Calculated properties

compound, symmetry, method, mean interband ε2 from 800 to 2500 nm
Nb2Cr3Al, "R-3m, rhombohedral", r²SCAN, 52